DFT results

- pair of neutral Zn and Cs atoms in vacuum, lowest electronic state found, head-on collision, by centre-of-mass energy: scalar-relativistic r²SCAN (remark: not checked against measurements) classical turning point at 1000 eV 0.650 Å, classical turning point at 3000 eV 0.4626 Å
- bare platinum(111), reaction Hf(NMe2)4 → C8H23HfN4* + H* (by C-H scission; Hf(NMe2)4 = tetrakis(dimethylamido)hafnium), 1.07 nm² cell, gas at 10 Pa: transition-state theory on rev-vdW-DF2//r²SCAN+rVV10 (remark: this method missed its lab check on sticking probabilities; its electronic state is in doubt) Arrhenius activation energy of the reaction from the adsorbed state at 250 °C 0.60 eV, lg(k/s⁻¹) for the reaction starting from the adsorbed state, 250 °C 8.1, log10(k<sub>rev</sub>/s⁻¹) at 250 °C 8.4, log10 of the reaction probability at 250 °C 0.0
- a-InGaO (In:Ga = 1:5), O atom (bonded to 1 In and 2 Ga; 3.97 Å from the defect) at an O vacancy holding one H (charge +1; as H on metal; the missing O was bonded to 3 Ga; nearest metals Ga at 2.0 Å, Ga at 2.2 Å, Ga at 2.7 Å, Ga at 3.0 Å and Ga at 3.3 Å): LAK on r²SCAN geometries (remark: such values missed their lab check; a learned potential made the glass; includes a lasting rearrangement of the glass) oxygen-17 quadrupolar coupling C_Q 5.40 MHz
- CCHCHC* dissociation to CCHCC* + H* at the (110) surface of molybdenum: harmonic transition-state theory on r²SCAN+rVV10//rev-vdW-DF2 (remark: the same calculation in rev-vdW-DF2 missed its lab check on barriers) lg(k<sub>fwd</sub>/s⁻¹) at 200 °C 3.5, lg(k<sub>fwd</sub>/s⁻¹) at 300 °C 5.1, lg(k<sub>fwd</sub>/s⁻¹) at 400 °C 6.3, log10 of the reverse reaction rate per site in s⁻¹ at unit coverages and 300 °C 3.5
- hydroxylated monoclinic ZrO2(-111), with 4.5 bridging OH per nm², H2 adsorbed on a full inhibitor layer of aniline (bound by aniline + OH* → C6H6N* + H2O; 2.3 per nm²), 1.33 nm² cell: rev-vdW-DF2//r²SCAN+rVV10 (remark: r2SCAN+rVV10 missed its lab check on layers' densities and losses) ΔE<sub>ads</sub> for the molecularly adsorbed state (negative = stable) -0.08 eV
- Nb_Ni in NiSi<sub>2</sub>(111) (Si-terminated, site depth 0.7 Å): RPBE on rescaled rev-vdW-DF2 geometries (remark: the same calculation in rev-vdW-DF2 missed its lab check on pure metals; reference state: a whole plane shifted sideways, so it may depend on the slab's size) solute segregation energy (zero at the corresponding site 3.8 Å deep, negative where this site is more stable) -0.87 eV
- Cl⁻ + SiCl(SH) dissociation channel of isolated SiCl<sub>2</sub>(SH)⁻: ωB97M-V//ωB97X-D3(BJ) (remark: not checked against measurements) ΔE of dissociation at 0 K 1.90 eV
- Mo(CO)4(N2)⁻ + CO⁺ ion-pair channel of gas-phase Mo(CO)5(N2) under electron impact: B2GP-PLYP-D3(BJ)//ωB97X-D3(BJ) (remark: not checked against measurements) 0 K thermochemical limit for the reaction 13.95 eV